First-principles data

Within HSE12s+SOC, InAu2Bi (space group Pm) (P = 8 GPa) is found to have a cell volume per atom of 21.0 Å^3/atom.
VW3CN3 (space group P3m1) was studied in HSE06 hybrid DFT, where its density of states within about 0.2 eV of the Fermi energy equals 0.368 states/eV per atom.
NiCuS2 (space group P-4m2) was studied in rVV10, where its E_f equals -0.22 eV/atom.
Within DFT (PBEsol), TiV2Ga3 (space group Cmmm) (+2.4% uniaxial strain along [010]) is found to have a cell volume per atom of 14.1 Å^3/atom.
Within rev-vdW-DF2, Pb4CdSTe4 (space group R3m) (sheared by +2.4% between the [11-20] and [1-100] axes) is found to have an elastic strain energy of 0.959 meV atom⁻¹ and a shearing stress of 0.391 GPa.
YScGa2N4 (space group C2/m) was studied in DFT (PBEsol), where its E_f equals -0.98 eV/atom.
Within LAK, Ti2Al5Ag (space group Amm2) (remark: doubtful: it includes the strain energy of another functional's geometry) is found to have an E_f of -0.26 eV/atom.
Within DFT (PBEsol), LiMgHgSb (space group F-43m) is found to have a computed direct gap Eg,dir of 0.251 eV.
Within r2SCAN meta-GGA, Bi2CuO4 (space group P4/ncc) (remark: not the ground state) is found to have a lowest zone-center optical phonon frequency (negative if imaginary) of 40.99 cm-1.
Within HSE06 hybrid DFT, Y2BiO2 (space group I4/mmm) is found to have a density of states within about 0.4 eV of the Fermi energy of 0.103 states/eV per atom.
TiAg2In (space group F-43m) was studied in rMS-RPBEl, where its E_f equals -0.03 eV/atom.
ordered Sn0.875Ge0.125 (space group Cm) was studied in DFT (PBEsol) (remark: without LO-TO splitting), where its highest-frequency Γ mode without LO–TO splitting equals 207 cm-1.